DFT results

## In atom inserted into amorphous Ru80P20, initial guess: largest voids, structure relaxed, mean across sites
DFT-r2SCAN results
remark: this method missed its lab check; a learned potential made the glass; other atoms move most in some hops; single hops understate the barrier to diffusion
migration barrier of the lowest-energy single hop, relative to its starting site: 1.48 eV

## Ag atom inserted into amorphous Ru46W28N26, initial guess: largest voids, structure relaxed, mean across sites
PBEsol on r2SCAN geometries results
remark: the same calculation in r2SCAN missed its lab check; a learned potential made the glass; the glass settled further at some sites; single hops understate the barrier to diffusion
migration barrier of the lowest-energy single hop, relative to its starting site: 2.01 eV
E_sol(TS) of the lowest-barrier hop, ref. bulk Ag: 3.05 eV

## an extra Sn atom in amorphous WSi2, relaxed from the largest voids, mean over sites
DFT-r2SCAN results
remark: this method missed its lab check; a learned potential made the glass; a lower path may be missing; single hops understate the barrier to diffusion
migration barrier of the lowest-energy single hop, relative to its starting site: 1.07 eV
E_sol(TS) of the lowest-barrier hop, ref. bulk Sn: 2.31 eV

## Sb atom inserted into amorphous Ru70Ta30, initial guess: largest voids, structure relaxed, mean across sites
PBEsol on r2SCAN geometries results
remark: the same calculation in r2SCAN missed its lab check; a learned potential made the glass; other atoms move most in some hops; single hops understate the barrier to diffusion
migration barrier of the lowest-energy single hop, relative to its starting site: 1.70 eV

## P atom inserted into amorphous Ti35Al15N50, initial guess: largest voids, structure relaxed, mean across sites
PBEsol on r2SCAN geometries results
remark: the same calculation in r2SCAN missed its lab check; a learned potential made the glass; other atoms move most in some hops; some hops don't start from their lowest state; single hops understate the barrier to diffusion
migration barrier of the lowest-energy single hop, relative to its starting site: 1.25 eV
E_sol(TS) of the lowest-barrier hop, ref. bulk P: 1.19 eV

## Ga atom inserted into amorphous Ta50N32O18, initial guess: largest voids, structure relaxed, mean across sites
PBEsol on r2SCAN geometries results
remark: the same calculation in r2SCAN missed its lab check; a learned potential made the glass; a lower path may be missing; single hops understate the barrier to diffusion
migration barrier of the lowest-energy single hop, relative to its starting site: 1.56 eV
E_sol(TS) of the lowest-barrier hop, ref. bulk Ga: 2.16 eV

## Sb atom inserted into amorphous Ti47N33O20, initial guess: largest voids, structure relaxed, mean across sites
DFT-r2SCAN results
remark: this method missed its lab check; a learned potential made the glass; other atoms move most in some hops; the glass settled further at some sites; single hops understate the barrier to diffusion
migration barrier of the lowest-energy single hop, relative to its starting site: 2.54 eV
E_sol(TS) of the lowest-barrier hop, ref. bulk Sb: 3.10 eV

## an extra Ti atom in amorphous W50Si20N30, relaxed from the largest voids, mean over sites
DFT-r2SCAN results
remark: this method missed its lab check; a learned potential made the glass; other atoms move most in some hops; the glass settled further at some sites; single hops understate the barrier to diffusion
migration barrier of the lowest-energy single hop, relative to its starting site: 1.82 eV
E_sol(TS) of the lowest-barrier hop, ref. bulk Ti: 0.40 eV

## Hf atom inserted into amorphous Ni60Nb40, initial guess: largest voids, structure relaxed, mean across sites
DFT-r2SCAN results
remark: this method missed its lab check; a learned potential made the glass; single hops understate the barrier to diffusion
migration barrier of the lowest-energy single hop, relative to its starting site: 1.87 eV